DFT results

Compound	Symmetry	Case	Functional	Remark	Result
single Cu atom on suspended 1H-MoS2 monolayer with a nearest opposite-face pair of S vacancies at 4% biaxial tension	-	-	r²SCAN+rVV10	not checked against measurements; leaving the opening costs more	through-sheet diffusion barrier from where the atom lands 0.83 eV
single gas-phase pair of neutral Be and Cd atoms	-	unrestricted formalism, lowest electronic state obtained	scalar-relativistic r²SCAN	-	⟨S²⟩(R = 0.4 Å) 2.03; ⟨S²⟩(R = 0.45 Å) 2.02; ⟨S²⟩(R = 0.5 Å) 2.02; ⟨S²⟩(R = 0.6 Å) 2.03; ⟨S²⟩(R = 0.7 Å) 2.02; ⟨S²⟩(R = 0.8 Å) 2.01
diamond cubic Si	Fd-3m	vacancy of Si next to a vacancy of Si, in its lowest form at each charge	r2SCAN	-	lowest diagonal component of the elastic dipole tensor in its principal axes, for charge state +1 and a Fermi level at the valence band edge (positive if it swells the crystal) -31.6 eV; middle of the three eigenvalues of the elastic dipole P, charge state q = +1, Fermi level pinned at the VBM, P > 0 for expansion -8.7 eV; highest elastic dipole principal value for the defect with charge +1, Fermi level at the top of the valence band (expansion positive) 0.1 eV
the aqueous cleavage of the Si-N bond of SiF3-NHSiH3 (a cluster model of silicon nitride) by F⁻	-	3 further explicit waters, etchant at 1 mol/L, associative path	ωB97M-V/SMD//B3LYP-D4	this method missed its lab check	Eel(reactant complex) − Eel(separated reactants) -35.4 kJ mol⁻¹; electronic energy of the first intermediate (adduct) relative to the separated reactants -105.5 kJ mol⁻¹; ΔE‡_elec (separated reactants → TS2, Si–O bond formation) -76.4 kJ mol⁻¹; ΔE_elec of INT2 (adduct) vs. separated reactants -83.9 kJ mol⁻¹; ΔE(TS3) vs. separated reactants (2 H transfers) -58.7 kJ mol⁻¹; electronic energy of adduct INT3 minus the sum of the electronic energies of the isolated reactants -139.7 kJ mol⁻¹
single gas-phase pair of neutral Ne and Cu atoms	-	most stable electronic state found, E = 0 for the dissociated atoms	scalar-relativistic CCSD(T)	not checked against measurements	interatomic potential at 1 Å 43.83 eV; interatomic potential at 1.1 Å 26.26 eV; interatomic potential at 1.2 Å 15.83 eV; interatomic potential at 1.3 Å 9.705 eV; interatomic potential at 1.5 Å 3.700 eV; interatomic potential at 1.6 Å 2.421 eV
InGaZnO4	P2/m	Ti_{Ga}, Ga and Zn ordered in rows, charge +1, atom: Ga with 4 O at 1.87 to 1.88 Å, 3.2 Å from the defect	r²SCAN ΔSCF	such values missed their lab check, which had only other elements	ΔEB(Ga 2p) relative to the perfect crystal 0.50 eV; initial-state term of ΔEB(Ga 2p) (defective minus perfect crystal) 0.52 eV; final-state relaxation contribution to the Ga 2p BE shift from the perfect-lattice value -0.02 eV
monoclinic ZrO2(-111), hydroxylated (4.5 bridging OH per nm²)	-	reaction O-H* + HfCl4 → O-HfCl3* + HCl at a full inhibitor layer of bis(dimethylamino)dimethylsilane (bound by SiMe2(NMe2)2 + H* → SiC4H12N* + C2H7N; 2.3 per nm²), 1.33 nm² supercell	rev-vdW-DF2//r²SCAN+rVV10	not checked against measurements; a higher saddle may lie on the way; from a constrained structure, not a true saddle; the reference layer relaxed to a lower form; the true top may be higher	ETS relative to the separated reactants 2.51 eV; activation barrier from the adsorbed state 2.83 eV; TS energy on the inhibited surface relative to that on the uninhibited surface, each at its best site 4.47 eV
a-In-Ga-O (cation ratio In:Ga = 3:1)	-	O atom (bonded to 3 In and 1 Ga; 2.62 Å from the defect) at an O vacancy holding two H (charge 0; as two H on metals; the missing O was bonded to 1 In and 2 Ga; nearest metals Ga at 1.9 Å, Ga at 2.0 Å, In at 2.3 Å, In at 3.2 Å and Ga at 3.2 Å)	r2SCAN	such values missed their lab check; a learned potential made the glass; the sign means little, as η is near 1	C_Q(¹⁷O) 2.17 MHz; quadrupolar asymmetry parameter ηQ 0.92
Ti2AlN	P63/mmc	Cu_{Al}	optB86b-vdW on r²SCAN geometries	not checked against measurements	defect formation energy of dissolved Cu, chemical potentials fixed by bulk Cu and bulk Al 1.02 eV
Ba3Rh4Ge16	I4/mmm	r2SCAN structure	r²SCAN with spin–orbit coupling + Boltzmann transport with a constant relaxation time	the same calculation in r2SCAN missed its lab check on Hall coefficients for a constant mean free path	ordinary Hall effect (OHE) coefficient in a weak a-axis magnetic field at 295 K (negative for electrons) 2.75 ×10⁻¹⁰ m³/C; 295 K low-field ordinary Hall coefficient (B along c, electrons negative, holes positive) 3.19 ×10⁻¹⁰ m³/C; ordinary ⟨RH⟩ (295 K, B → 0, orientation average) 2.89 ×10⁻¹⁰ m³/C
Ir	Fm-3m	suspended (100)-oriented film, 0.77 nm in thickness,, 4 atomic layers thick, top surface covered by an ordered chlorine overlayer at 6.7 atoms nm⁻²	r2SCAN	-	DOS at EF per conductor atom 1.31 states/(eV atom)
gas-phase reaction GaMe2(NHMe) → GaMe2 + NHMe	-	-	CCSD(T)//PBE0-D3(BJ)	not checked against measurements	bond dissociation energy at 298 K (as an enthalpy) 369.0 kJ mol⁻¹
bare Rh(111)	-	C atom (in C4H10AlO; bonded to H, O and 2 C) of reacted AlMe2(OiPr) (split into C4H10AlO (on Rh) and CH3 (on Rh)), coverage 1.01 per nm²	r²SCAN ΔSCF on r²SCAN+rVV10 geometries	not checked against measurements; other products may be lower	core-level C 1s binding-energy shift (relative to C bonded to H, O and 2 C in gaseous AlMe2(OiPr), after adding the adsorbate-free surface's work function) -0.57 eV; initial-state part of the C 1s shift (relative to C bonded to H, O and 2 C in gaseous AlMe2(OiPr), after adding the adsorbate-free surface's work function) 1.40 eV; final-state (screening) part of the C 1s shift (relative to C bonded to H, O and 2 C in gaseous AlMe2(OiPr), after adding the adsorbate-free surface's work function) -1.97 eV
gas-phase dissociative ionization e⁻ + CuCp(PH3) → Cu(PH3)⁺ + Cp + 2 e⁻	-	-	ωB97M-V//ωB97X-D3(BJ)	not checked against measurements	reaction threshold energy from thermochemistry at 0 K 9.34 eV
Ta	P42/mnm	Co_{i}	optB86b-vdW on r²SCAN geometries	not checked against measurements	solution energy of Co relative to bulk Co 1.14 eV
reaction TiF2Cl(g) → TiF2(g) + Cl(g)	-	-	PBE0-D3(BJ)//ωB97X-D3(BJ)	not checked against measurements	dissociation energy at 0 K 4.75 eV
Ta in place of one Mo atom 1.5 Å below the Si-terminated Mo3Si(110) surface	-	-	RPBE on rescaled rev-vdW-DF2 geometries	the same calculation in rev-vdW-DF2 missed its lab check on pure metals	substitutional formation energy E_form (Ta supplied by solid tantalum, Mo removed to solid molybdenum) -0.19 eV; segregation energy relative to the equivalent site 4.1 Å below the surface (negative if this site is favored) -0.04 eV
V_O in a-In-Ga-Zn-O (In:Ga:Zn = 10:1:1)	-	177-atom model no. 2, EF = E_CBM, chemical potential from ½O2	r2SCAN	a learned potential made the glass; not checked against measurements	E_f + Em (lowest formation energy, long-range migration barrier), q = +2 2.41 eV
the third intermediate in the aqueous cleavage of the Si-N bond of SiF3-N(SiH3)2 (a cluster model of silicon nitride) by HF2⁻ with NH4⁺	-	3 further explicit waters, etchant at 1 mol/L, its parts already together, associative path; at this point: adduct	B3LYP-D4/C-PCM	-	Si-N bond distance (bond to the leaving group) 1.998 Å
a-In-Zn-O (cation ratio In:Zn = 1:1)	-	In atom (bonded to 5 O; to 6 O without the defect; 2.57 Å from the defect) at an O vacancy (charge +2; the missing O was bonded to 1 In and 3 Zn; nearest metals Zn at 2.0 Å, Zn at 2.2 Å, Zn at 2.5 Å, In at 2.6 Å and Zn at 3.4 Å)	r2SCAN	not checked against measurements; a learned potential made the glass; without the cell's charged background, about 0.2 eV higher per unit of positive charge; with the core hole its sign may differ	ΔEB(In 1s, initial state) with respect to the pristine-film In average 0.14 eV; In 1s binding energy shift without final-state effects, relative to the same atom in the absence of the defect -0.11 eV
alpha-Al2O3	R-3c	Cl on O's site, charge +1	PBEsol	-	Cl-Al bond length (2 nearest Al atoms) 2.13 Å; force constant k of the Cl–Al stretch (2 nearest Al atoms) 10.6 eV/Å²; interatomic distance r(Cl–Al) to the 3rd through 4th closest Al atoms 2.26 Å; spring constant for stretching between chlorine and the 3rd to 4th closest aluminum atoms 5.6 eV/Å²
α-quartz GeO2	P3121	interstitial Ta, in the growth that favours it most, with chemical potentials relative to the elements of -4.21 eV for Ta	r²SCAN with HSE06 band edges	a lower state may be missing; an unsure finite-size correction; not checked against measurements	formation energy E_f of the defect with charge +5 for a Fermi level at the top of the valence band -8.36 eV; formation energy E_f of the defect with charge +2 for a Fermi level at the top of the valence band -2.90 eV
a-Ga-Zn-O (cation ratio Ga:Zn = 1:1)	-	36 Ga atoms, undefected host, quenched structure no. 2	HSE06 on r²SCAN geometries	such values missed their lab check; a learned potential made the glass	mean absolute ⁷¹Ga quadrupolar coupling constant C_Q over all sites 17.5 MHz; mean absolute ⁷¹Ga C_Q of the 27 GaO4 sites 16.7 MHz; mean absolute ⁷¹Ga C_Q of the 9 GaO5 sites 20.0 MHz
the Σ35 (513)[11-2] symmetric tilt grain boundary in fcc Au	-	-	r²SCAN + Landauer transport	this method missed its lab check	areal resistance 0.193 fΩ m²; average probability of electron reflection 14.6 %; G/A (Landauer) 0.7591 ×10¹⁵ S/m²